[HISS] NbSe2 (P63/mmc), Pt substituting for Nb (site 2 of 2), 1 in 16 (remark: doubtful: the cells may differ in a second way, such as a distortion that only some of them made, so their differences needn't come from the stated change): DOS within ~0.4 eV of EF = 0.363 states/eV per atom